- RbHfF5 (P212121, no. 19): r2SCAN mass density 4.99 g/cc, energy above the convex hull of competing phases 43 meV per atom, cohesive energy of the solid 5.46 eV/atom
- Ta2H7SiAs3O18 (P1): r2SCAN mass density 4.39 g/cc, energy above the convex hull of competing phases 30 meV per atom, cohesive energy of the solid 4.88 eV/atom
- KMgP (P4/nmm): r2SCAN mass density 2.10 g/cc, energy above the convex hull of competing phases -167 meV per atom, cohesive energy of the solid 2.79 eV/atom
- Cs2TeF6 (Fm-3m, no. 225): r2SCAN+rVV10 mass density 4.42 g/cc, energy above the convex hull of competing phases 70 meV per atom, cohesive energy of the solid 3.68 eV/atom
- Li2GeMoO6 (R3, no. 146): r2SCAN mass density 4.91 g/cc, energy above the convex hull of competing phases 102 meV per atom, cohesive energy of the solid 5.04 eV/atom
- α-ZrI2 (P21/m): r2SCAN+rVV10 mass density 5.94 g/cc, energy above the convex hull of competing phases -57 meV per atom, cohesive energy of the solid 4.01 eV/atom
- Hf2ON2 (Ibca): r2SCAN mass density 10.51 g/cc, energy above the convex hull of competing phases 10 meV per atom, cohesive energy of the solid 7.49 eV/atom
- CsGaCr2O8 (P-3m1, no. 164): r2SCAN mass density 3.52 g/cc, energy above the convex hull of competing phases 8 meV per atom, cohesive energy of the solid 4.74 eV/atom